Computed values

HISS predicts that the BiCoTlCl6(11-20) surface (P312) (13.4 Å film) has a maximum spin magnetic moment on a single atom of 2.755 μ_B.
DFT-r2SCAN predicts that a zirconium-on-vanadium substitution (Zr_V) in VNbO5 (Pnma) (1 in 4) has a maximum spin magnetic moment on a single atom of 0.209 μ_B.
r²SCAN+D3(BJ)-ATM gives the VMg4O5(001) surface (I4/m) (4.2 Å film) (remark: not the ground state) a maximum spin magnetic moment on a single atom of 2.383 μ_B.
PBEsol+SOC predicts that the AgV2O6(100) surface (P-1) (10.4 Å film) (remark: doubtful) has a maximum spin magnetic moment on a single atom of 0.190 μ_B and a maximum on-site orbital magnetic moment (absolute value) of 0.052 μ_B.
HISS gives an atomically thin sheet of VOBr2 (Immm) (3 layers) a maximum spin magnetic moment on a single atom of 0.901 μ_B.
r²SCAN+rVV10 gives Re2NiO8 (P-3m1) a maximum spin magnetic moment on a single atom of 1.707 μ_B.
DFT-PBEsol predicts that In4Ta4CO15 (P1) has a maximum spin magnetic moment on a single atom of 1.086 μ_B.
TASK gives a neutral N interstitial in Ca3InN3 (Cmcm) (28-atom cell) (remark: doubtful: the result may have an error that comes from the set-up or the analysis) a maximum spin magnetic moment on a single atom of 0.101 μ_B.
DFT-PBEsol gives Mo substituting for Sn in Sr2SnO4 (P42/ncm) (1 in 4) (remark: doubtful: differences from other cells or methods may come from unequal k-meshes, smearings or other settings) a maximum spin magnetic moment on a single atom of 1.113 μ_B.
r²SCAN+rVV10 predicts that MnGeCl4 (C2/m) has a maximum spin magnetic moment on a single atom of 4.564 μ_B.
DFT-HSE06 predicts that Na2RuF6 (P-31m) has a maximum spin magnetic moment on a single atom of 1.675 μ_B.
DFT-HSE06 predicts that a neutral H interstitial in KGdTe2 (R-3m) (28-atom cell) has a maximum spin magnetic moment on a single atom of 7.091 μ_B.
DFT-PBEsol predicts that a neutral strontium-site vacancy (VSr) in Ru2SrNaO6 (Pmc2_1) (40-atom cell) has a maximum spin magnetic moment on a single atom of 0.603 μ_B.
DFT-PBEsol predicts that the NiMg2O3(11-20) surface (P-3m1) (7.5 Å film) has a maximum spin magnetic moment on a single atom of 1.540 μ_B.
r²SCAN+rVV10 predicts that a sheet of CaMnCl4 has a maximum spin magnetic moment on a single atom of 4.587 μ_B.
PBEsol+SOC predicts that an iron-on-copper substitution (FeCu) in CuPd7 (Fm-3m) (1 in 4) has a maximum spin magnetic moment on a single atom of 3.338 μ_B and a maximum on-site orbital magnetic moment (absolute value) of 0.059 μ_B.
HISS gives the V2HfO6(110) surface (C2/m) (12.9 Å film) a maximum spin magnetic moment on a single atom of 0.807 μ_B.
DFT-r2SCAN predicts that a neutral As vacancy (site 3 of 6) in InAl2As3 (P3m1) (36-atom cell) has a maximum spin magnetic moment on a single atom of 0.080 μ_B.
SOGGA predicts that FeCs3Br5 (I4/mcm) has a maximum spin magnetic moment on a single atom of 3.369 μ_B.
DFT-PBEsol predicts that a hydrogen-on-oxygen substitution (HO) (4-fold site) in MoSc2CaO6 (R3) (1 in 24) (remark: doubtful: two programs disagree under PBEsol) has a maximum spin magnetic moment on a single atom of 1.353 μ_B.
DFT-PBEsol gives MnCuRbTe2 (Imm2) (remark: doubtful: it relaxed to a cell whose proportions differ from the given one's by over 8%) a maximum spin magnetic moment on a single atom of 3.800 μ_B.
DFT (LDA) gives the (010) surface of Na2CuF4 (P21/c) (9.2 Å film) a maximum spin magnetic moment on a single atom of 0.655 μ_B.
DFT-PBEsol predicts that the NiY2F8(001) surface (C2/m) (8.6 Å film) has a maximum spin magnetic moment on a single atom of 1.678 μ_B.
r²SCAN+D3(BJ) predicts that a neutral hydrogen interstitial defect (H_i) in NbAlO4 (C2/c) (24-atom cell) (remark: doubtful: the result may have an error that comes from the set-up or the analysis) has a maximum spin magnetic moment on a single atom of 0.496 μ_B.